Within LAK on r2SCAN geometries, a Zn atom (bonded to 4 O; 2.42 Å from the defect) at interstitial H (charge +1; as a hydroxyl; nearest metals Zn at 2.4 Å, Zn at 2.4 Å, Zn at 2.6 Å, Ga at 2.7 Å and Zn at 2.7 Å) in amorphous Ga-Zn oxide (Ga:Zn = 1:1) (remark: such values missed their lab check; a learned potential made the glass; includes a lasting rearrangement of the glass) is found to have a C_Q (e²qQ/h) of ⁶⁷Zn of 15.7 MHz.
A Zn atom (bonded to 5 O; 3.24 Å from the defect) at interstitial H (charge -1; as H on metal; nearest metals In at 1.8 Å, Ga at 2.2 Å, Zn at 2.6 Å, Zn at 2.7 Å and Ga at 2.9 Å) in amorphous indium gallium zinc oxide with an atomic ratio of In:Ga:Zn = 5:1:6 was studied in HSE06 on r2SCAN geometries (remark: such values missed their lab check; a learned potential made the glass; usually not the lowest form at this charge), where its C_Q (e²qQ/h) of ⁶⁷Zn equals 13.4 MHz.
Within LAK on r2SCAN geometries, a Zn atom (bonded to 4 O; 3.97 Å from the defect) (the lower in coupling of 2 such) at an O vacancy (charge 0; the missing O was bonded to 1 Ga and 3 Zn; nearest metals Zn at 1.4 Å, Zn at 1.8 Å, Zn at 1.9 Å, Ga at 3.0 Å and Zn at 3.4 Å) in amorphous Ga-Zn-O with Ga:Zn = 1:5 (remark: such values missed their lab check; a learned potential made the glass; includes a lasting rearrangement of the glass) is found to have a C_Q (e²qQ/h) of ⁶⁷Zn of -19.9 MHz.
Within HSE06 on r2SCAN geometries, a Zn atom (bonded to 4 O; 2.50 Å from the defect) at an O vacancy with one H 3.5 Å away (charge -1; as H on metal; the missing O was bonded to 1 In and 3 Zn; the metals nearest to the vacant site are Zn at 1.5 Å, Zn at 2.0 Å, Zn at 2.1 Å, In at 2.1 Å and In at 3.5 Å) in amorphous In-Zn-O with In:Zn = 1:3 (remark: such values missed their lab check; a learned potential made the glass; it may ionize in a larger cell; metals trap two of the electrons, and in HSE06 such forms are almost never as stable as charge +1; the sign means little, as η is near 1) is found to have a C_Q (e²qQ/h) of ⁶⁷Zn of 20.0 MHz.
Within LAK on r2SCAN geometries, a Zn atom (bonded to 4 O at 1.93 to 2.10 Å) in amorphous In-Zn-O with In:Zn = 1:5 (quenched, defect-free, sample ID 6) (remark: such values missed their lab check; a learned potential made the glass) is found to have a C_Q (e²qQ/h) of ⁶⁷Zn of -23.8 MHz.
A Zn atom (bonded to 4 O; 3.69 Å from the defect) at an O vacancy holding one H (charge +1; as H on metal; the missing O was bonded to 1 In, 1 Ga and 2 Zn; nearest metals Zn at 1.9 Å, Zn at 2.0 Å, Ga at 2.4 Å, In at 2.4 Å and Zn at 2.9 Å) in amorphous indium gallium zinc oxide with an atomic ratio of In:Ga:Zn = 1:3:6 was studied in HSE06 on r2SCAN geometries (remark: such values missed their lab check; a learned potential made the glass), where its C_Q (e²qQ/h) of ⁶⁷Zn equals 20.3 MHz.
A Zn atom (bonded to 4 O; to 5 O without the defect; 3.29 Å from the defect) at an O vacancy holding two H (charge 0; as two H on metals; the missing O was bonded to 1 In and 3 Zn; nearest metals Zn at 1.9 Å, Zn at 2.0 Å, In at 2.1 Å, Zn at 2.7 Å and Zn at 2.9 Å) in amorphous In-Zn-O with In:Zn = 1:2 was studied in r2SCAN (remark: such values missed their lab check; a learned potential made the glass), where its C_Q (e²qQ/h) of ⁶⁷Zn equals 19.8 MHz and its asymmetry parameter η of the electric field gradient tensor equals 0.41.
Within HSE06 on r2SCAN geometries, a Zn atom (bonded to 4 O; to 5 O without the defect; 3.58 Å from the defect) at interstitial H (charge +1; as a hydroxyl; nearest metals Zn at 2.4 Å, Ga at 2.4 Å, In at 2.4 Å, Zn at 2.6 Å and In at 2.7 Å) in amorphous In-Ga-Zn oxide (In:Ga:Zn = 2:1:3) (remark: such values missed their lab check; a learned potential made the glass; includes a lasting rearrangement of the glass) is found to have a C_Q (e²qQ/h) of ⁶⁷Zn of 26.1 MHz.
Within HSE06 on r2SCAN geometries, a Zn atom (bonded to 5 O; to 4 O without the defect; 2.77 Å from the defect) at interstitial H (charge -1; as a hydroxyl; nearest metals Zn at 2.4 Å, Zn at 2.5 Å, Zn at 2.6 Å, Zn at 2.8 Å and In at 3.3 Å) in amorphous In-Zn-O with In:Zn = 1:1 (remark: such values missed their lab check; a learned potential made the glass; it may ionize in a larger cell; metals trap two of the electrons, and in HSE06 such forms are almost never as stable as charge +1) is found to have a C_Q (e²qQ/h) of ⁶⁷Zn of -24.1 MHz.
A Zn atom (bonded to 4 O; 3.92 Å from the defect) at an O vacancy with one H 2.6 Å away (charge -1; as H on metal; the missing O was bonded to 4 Zn; the metals nearest to the vacant site are Zn at 1.5 Å, Zn at 1.6 Å, Zn at 1.8 Å, Zn at 2.1 Å and Zn at 3.5 Å) in amorphous Ga-Zn-O with Ga:Zn = 1:2 was studied in r2SCAN (remark: such values missed their lab check; a learned potential made the glass; metals trap two of the electrons, and in HSE06 such forms are almost never as stable as charge +1), where its C_Q (e²qQ/h) of ⁶⁷Zn equals 36.0 MHz and its asymmetry parameter η of the electric field gradient tensor equals 0.35.
Within r2SCAN, a Zn atom (bonded to 4 O; to 5 O without the defect; 2.50 Å from the defect) at an O vacancy (charge +2; the missing O was bonded to 2 In and 2 Zn; nearest metals Zn at 2.1 Å, In at 2.4 Å, Zn at 2.5 Å, In at 2.7 Å and In at 3.2 Å) in amorphous In-Zn-O with In:Zn = 2:1 (remark: such values missed their lab check; a learned potential made the glass) is found to have a C_Q (e²qQ/h) of ⁶⁷Zn of -18.0 MHz and an asymmetry parameter η of the electric field gradient tensor of 0.44.